Calculated properties

Be$_{16}$Ge$_{15}$BiAs$_{32}$ (P$\bar{4}$, no. 81) was studied in r2SCANh, where its enthalpy of formation equals -0.23 eV per atom.